Computed values

## InGaZnO$_4$ (amorphous, quench rate = 270 K/ps), O atom (bonded to 1 In, 1 Ga and 1 Zn; 3.55 Å from the defect) at an O vacancy (charge 0; the missing O was bonded to 1 In, 2 Ga and 1 Zn; nearest metals In at 1.2 Å, Ga at 1.7 Å, Ga at 2.3 Å, Zn at 2.6 Å and In at 3.6 Å)
HSE06 on r2SCAN geometries results
remark: such values missed their lab check; a learned potential made the glass
nuclear quadrupole coupling constant C_Q of ¹⁷O: 4.83 MHz

## gas-phase reaction SiMe2Cl2 + HF → SiMeFCl2 + CH4
ωB97M(2)//PBE0-D3(BJ) results
ΔH(298 K) of reaction: -134.1 kJ mol⁻¹

## β-Si3N4 (space group P63/m), interstitial Fe, net spin 3 μB at charge -1 and 2 μB at charge -2, in a metastable form at charge -2
HISS results
remark: such values missed their lab check
PL band width W(0 K) for hole capture by the -2 state: 0.52 eV

## 3C-silicon carbide (space group F-43m), Cl atom occupying a C lattice site (ClC)
r2SCAN with HSE06 band edges results
remark: an unsure finite-size correction; such peaks were too low in GaN
peak photon energy emitted if hole capture by the +2 charge state is radiative: 1.31 eV

## an isolated pair of neutral Sr atoms, lowest electronic state found, head-on collision, by centre-of-mass energy
scalar-relativistic CCSD(T) results
remark: not checked against measurements
classical turning point at 1000 eV: 0.637 Å

## isolated neutral Ba–W diatomic system, zero of energy at infinitely separated atoms, lowest electronic state obtained
scalar-relativistic ωB97M-V results
remark: not checked against measurements
interaction energy at a separation of 0.9 Å: 500.7 eV
interaction energy at a separation of 1 Å: 317.7 eV
interaction energy at a separation of 1.1 Å: 204.4 eV

## clean (010) face of orthorhombic NiSi (Pnma, shortest axis b), F atom (in CH2F; bonded to C) of reacted CH2F2 (split into CH2F (on Si) and F (on Si)), surface concentration Γ = 0.89 nm⁻²
r2SCAN ΔSCF on r2SCAN+rVV10 geometries results
remark: not checked against measurements; the thin slab distorts; the surface is metastable, as it has a lower form; other products may be lower
F 1s binding energy shift relative to F bonded to C in gas-phase CH$_2$F$_2$ (work function of the adsorbate-free surface added): -3.58 eV
initial-state F 1s chemical shift referenced to C-bonded F in the free CH$_2$F$_2$ molecule, after adding the surface's pre-adsorption work function: -0.63 eV
electronic relaxation part of the work-function-corrected fluorine 1s XPS shift vs. F attached to C in CH$_2$F$_2$ vapour (Φ of the adsorbate-free surface added): -2.95 eV

## aminated (001) surface of monoclinic HfO$_2$, with 3.8 bridging NH$_2$ and 3.8 bridging OH per nm², etch step *Hf + *NH2 + HF(g) + H2O(g) → *Hf-F + H2O(g) + NH3(g) (HF turning NH2 into NH3, with H2O as the proton's relay), lateral cell area of 1.06 nm²
RPBE//r2SCAN+rVV10 results
remark: not checked against measurements; the surface is metastable, as it has a lower form
co-adsorption energy of both molecules before reaction (negative if bound): -0.22 eV
ΔE (separated reactants → separated products): -0.80 eV
E$_{rxn}$ at the best site found, isolated reactants to isolated products: -1.26 eV
reaction energy from the separated reactants to the adsorbed products, before desorption: -1.37 eV

## Mo self-diffusion in bulk Mo
DFT-r2SCAN results
remark: this method missed its lab check
Arrhenius activation energy for diffusion, including any point-defect formation term: 4.41 eV

## gas-phase reaction ZnHPh → ZnH + Ph
PBE0-D3(BJ) results
remark: not checked against measurements
enthalpy of bond dissociation at 298 K: 330.2 kJ mol⁻¹
entropy change of the reaction at 298 K and 1 bar: 155 J/(mol K)

## β-Ga$_2$O$_3$(010) slab in vacuum (10 cation layers, bulk space group C2/m), -2% biaxially strained bare slab, indexed to a 12.2 × 3.0 × 5.8 Å cell
PBEsol on r2SCAN+rVV10 geometries results
remark: not checked against measurements
E$_{surf}$ (mean of both faces, relative to the equally strained crystal): 1.55 J/m^2
energy relative to the bulk β (C2/m) phase without strain: 347.3 meV per cation
energy of the equally strained crystal that it was cut from relative to the bulk β (C2/m) phase without strain: 25.8 meV per cation
absolute difference in E$_{vac}$ between the top and bottom surfaces: 0.00 eV

## ionizing collision of an electron with a free GeCl$_2$I$_2$ molecule producing GeCl$_2$I + I⁺ + 2e
PBE0-D3(BJ)//ωB97X-D3(BJ) results
remark: not checked against measurements
thermodynamic threshold energy at 0 K: 12.78 eV

## a-Al$_2$O$_3$, reaction Al-O + H2O → Al-OH + H-O of one molecule with one Al-O bond, for one 1.72 Å Al–O bond chosen for its low-energy transition state, attacked Al coordinated by 4 O, leaving O by 3 Al, Al–O–Al angles 127° and 148° to that bond
PBE0-D3(BJ) on r2SCAN+rVV10 geometries results
remark: a learned potential made the glass
calculated gamma-point energy gap of the simulation cell before exposure to the molecule: 6.23 eV
calculated zone-centre energy gap of the cell before the neighbouring molecule reacts: 6.36 eV

## InP (F-43m) with Be on 3.12% of the In sites (6.1×10²⁰ cm⁻³), periodic array of neutral dopants, at the undoped r2SCAN+rVV10 lattice, no spin-orbit coupling
DFT-r2SCAN results
remark: the same calculation in HSE06 missed its lab check
Burstein–Moss shift of the undoped host at the same hole concentration in the rigid-band approximation: 0.324 eV
optical m* (undoped host, RBA, same hole density p): 0.512 m₀
rigid-band unscreened plasma energy of the pristine host at equal hole density: 1.28 eV

## reaction Ti(N(CH3)2)3Cp(g) + Si2Cl6(g) + 4 H2(g) → TiSi2(s) + 3 CH3NCH2(g) + 5/2 C2H4(g) + 6 HCl(g)
ωB97M-V with measured sublimation enthalpies and rev-vdW-DF2's formation energy of the solid results
remark: this method missed its lab check
ΔH$_{rxn}$(298 K): 7.44 eV

## interstitial Sn atom in sp²-bonded a-BN, defect charge 0, energetically preferred site of each cell, arithmetic mean over cells
DFT-r2SCAN results
remark: this method missed its lab check; the glass is a bond-switching model; the guest binds to a flaw of the glass in some cells; an electronic state is unsure
nearest-neighbor distance of Sn: 2.17 Å

## five-coordinate site of α-AlF$_3$(01-12), reaction Al* + 3 F* + 3 SiCl4(g) → Al vacancy + AlCl3(g) + 3 SiFCl3(g) at a top Al atom (originally bonded to 5 F), lateral cell area of 1.92 nm²
ωB97M-V//r2SCAN+rVV10 results
remark: r2SCAN+rVV10 missed its lab check on which materials etch
net reaction energy per atom removed: 4.55 eV

## ZrO$_2$:Si (Pca2₁, Si on 6.25% of cation sites), (111) film, -2% epitaxial strain, one Zr$_{30}$Si$_2$O$_{64}$ SQS supercell
DFT-r2SCAN results
remark: not checked against measurements; the polar phase is strongly distorted; linear only in small fields
mean strain-clamped static permittivity, electronic plus ionic: 31.5
out-of-plane static dielectric constant at fixed strain: 33.6
long-axis (a) static dielectric constant, strain-clamped: 19.5
b-axis static k value at fixed strain: 31.5
static dielectric constant along the polar c axis at fixed strain: 43.3

## polar orthorhombic (Pca21) Hf0.5Zr0.5O2 with Be on 9.38% of the cation sites and compensating vacancies on 4.69% of the O sites, stress-free, one quasi-random Zr15Hf14Be3O61 cell
HSE06 on r2SCAN+rVV10 geometries results
remark: not checked against measurements
calculated band gap (counting any defect levels): 5.46 eV

## amorphous MoO$_3$ surface bearing 4.1 OH groups per square nanometer, a model of the native oxide on Mo metal, reaction O-H* + MoO2Br2 → O-MoOBr2(OH)*, 1.46 nm² supercell, gas pressure 10 Pa
transition-state theory on r2SCAN+rVV10 results
remark: this method missed its lab check on sticking probabilities; an upper limit; from a constrained structure, not a true saddle; one patch of a glass that a learned potential made; with estimated vibrations
log₁₀ of the Arrhenius prefactor for the surface reaction starting from the adsorbed state, in s⁻¹, at 250 °C: 12.8
log k (base 10, k in s⁻¹) for the surface reaction from the adsorbed state at 250 °C: 7.6

## a-SiO$_2$ with an OH site density of 4.1 sites/nm², MoCl5 adsorbed on a full inhibitor layer of phenylphosphonic acid (bound by PhPO3H2 + OH* → PC6H6O3* + H2O; 3.4 per nm²), 1.45 nm² supercell, gas pressure 10 Pa
transition-state theory on rev-vdW-DF2//r2SCAN+rVV10 results
remark: not checked against measurements; one patch of a glass that a learned potential made; the slab has a lower form; with estimated vibrations
common logarithm of the fraction of sites occupied by the intact molecule at equilibrium at 400 °C, disregarding reactions: -9.5

## Hf in place of one Co atom 3.0 Å below the Co/Si-terminated CoSi(100) surface
rev-vdW-DF2 results
remark: this method missed its lab check on pure metals
seg. energy (ref. like site at depth 4.3 Å, negative favors this site): -1.01 eV

## a-InGaZnO (In:Ga:Zn = 1:3:6), Ga atom (bonded to 5 O; 3.94 Å from the defect) at interstitial H (charge -1; as a hydroxyl; nearest metals Zn at 2.4 Å, Zn at 2.4 Å, Zn at 2.6 Å, Zn at 2.7 Å and In at 2.7 Å)
LAK on r2SCAN geometries results
remark: such values missed their lab check; a learned potential made the glass; it may ionize in a larger cell; metals trap two of the electrons, and in HSE06 such forms are almost never as stable as charge +1; the sign means little, as η is near 1
⁷¹Ga C_Q: -13.2 MHz

## the aqueous cleavage of the Si-F bond of Si(OH)F2-F by OH⁻, 3 further explicit waters, etchant at 1 mol/L, associative path
PBE0-D3(BJ)/SMD//B3LYP-D4 results
remark: this method missed its lab check; the change with temperature is unreliable
decadic logarithm of the Eyring–Polanyi rate per bond in s⁻¹ at 80 °C with etchant at 1 mol dm⁻³: 5.6